Simulation summary

1. a C dangling bond (backed by three Si) with added H near the interface of SiO2 on the polar faces of 4H-SiC (model 3), 0.9 Å into the 4H-SiC from interface 2, the C face, (000-1), of 4H-SiC against SiO2: hybrid DFT (HSE06) (remark: one site in one model; a lower structure may be missing; this method missed its lab check) binding energy of H (positive for bound) referenced to the H interstitial 5.0 Å deep in 4H-SiC, E_F at the valence-band maximum of 4H-SiC 2.66 eV, energy to release H into an interstitial site 5.0 Å into 4H-SiC, Fermi level mid-gap in 4H-SiC 4.23 eV, binding energy (positive if bound) relative to interstitial H 5.0 Å into the 4H-SiC, Fermi level at the CBM of 4H-SiC 1.92 eV